Hf3ZrSi4S4 (I4mm), +0.8% biaxial strain in the (100) plane / DFT (PBE) (remark: doubtful) / ΔE vs. the undeformed cell 1.886 meV/atom
Ag2Nb2O3Se3 (R3), at 8 GPa / DFT (PBE) / volumetric mass density 6.956 g/cc / mean NN distance 2.231 Å / distance from niobium to the closest atom in its first coordination shell 1.935 Å / longest Nb–X distance (X = first-shell neighbor) 1.935 Å / relative change in volume ΔV/V<sub>0</sub> -10.38 %